PBE gives PtAg2H2 (C2/m) a density of states within about 0.4 eV of the Fermi energy of 0.143 states/eV per atom.
r2SCAN gives Li substituting for Cu in CoNiCu (P3m1) (25% Li) a density of states within about 0.4 eV of the Fermi energy of 0.846 states/eV per atom, a spin polarization around the Fermi energy of -67.40 %, a total spin magnetic moment of the cell of 9.903 μB and a maximum atom-resolved spin moment of 1.937 μB.
LDA (VWN) predicts that Sb replacing Te (next to 3 Mo) in hexagonal VMoTe$_4$ (P$\bar{6}$m2, hexagonal) (25% Sb doping) has a density of states within about 0.4 eV of the Fermi energy of 0.783 states/eV per atom, a spin polarization around the Fermi energy of -6.95 %, a total spin magnetic moment of the cell of 0.559 μB and a maximum atom-resolved spin moment of 0.606 μB.
PBEsol predicts that neutral B in an interstitial position in orthorhombic PtSi (Pnma, orthorhombic) (calculated in a cell of 32 atoms) has a density of states within about 0.4 eV of the Fermi energy of 0.276 states/eV per atom.